Simulation summary

anatase-type ZrO2; MACE-MPA-0 (machine-learned potential); ΔE_f -3.51 eV/atom; vs experiment: ZrO2 (baddeleyite, P21/c): formation enthalpy -1097.5 kJ/mol (298.15 K)
ordered Cs0.5Rb0.5MgI3 (space group P-6m2); DFT (LDA); ΔE_f -1.58 eV/atom
Ga6NAs5 (space group P3m1); MACE-MPA-0+D3(BJ) (machine-learned potential); ΔE_f -0.21 eV/atom
ordered Mg0.25Cd0.5Zn0.25Se (space group Pm); MACE-MPA-0 (machine-learned potential); ΔE_f -0.80 eV/atom
BaSrZr2O6 (space group Cmcm); MACE-MPA-0 (machine-learned potential); ΔE_f -3.38 eV/atom
ordered Hf0.5Zr0.25Ti0.25O2 (space group Pmm2); DFT (PBE) (remark: doubtful: it includes the strain energy of another functional's geometry); ΔE_f -3.34 eV/atom
CoIrSi4 (space group P4/mmm); r2SCAN+rVV10 (remark: doubtful: it includes the strain energy of another functional's geometry); ΔE_f -0.48 eV/atom
Al3Cu (space group P4/mmm); PET-OMat-S (machine-learned potential); ΔE_f -0.09 eV/atom
LiVO2 (space group R3m); DFT (PBEsol) (remark: doubtful: it includes the strain energy of another functional's geometry); ΔE_f -2.28 eV/atom
ordered Ba0.5Ca0.5TiO3 (space group R3m); SevenNet-l3i5+D3(BJ) (machine-learned potential); ΔE_f -3.16 eV/atom
Ga2NAs (space group Cm); WC (remark: doubtful: it includes the strain energy of another functional's geometry); ΔE_f -0.13 eV/atom
ordered In0.5Ga0.5As (space group P3m1); DFT (PBE); ΔE_f -0.26 eV/atom